| crystal | case | functional | remark | result |
|---|---|---|---|---|
| pristine TiN(100) | reaction [C5H7O2]* + Zr(NMe2)4 → NMe2* + [C5H7O2]Zr(NMe2)3* (Zr(NMe2)4 = tetrakis(dimethylamido)zirconium) at a full inhibitor layer of acetylacetone (enol) (bound by Hacac → C5H7O2* + ½ H2; 3.4 per nm²), A = 1.78 nm², P = 10 Pa | transition-state theory on optB88-vdW//r²SCAN+rVV10 | not checked against measurements; from a constrained structure, not a true saddle; its electronic state is in doubt; with estimated vibrations | Arrhenius activation energy of the surface reaction starting from the adsorbed state at 250 °C 4.05 eV; log10 of the rate constant from the adsorbed state in s⁻¹ at 250 °C -31.5 |
| decomposition of the NO adsorbate to N and O adatoms on silicon-terminated Mo<sub>3</sub>Si(110) | - | RPBE//rev-vdW-DF2 | the saddle has no imaginary mode on a rigid slab | E<sub>TS</sub> − E<sub>IS</sub>, with the adsorbed reactant as initial state 0.61 eV |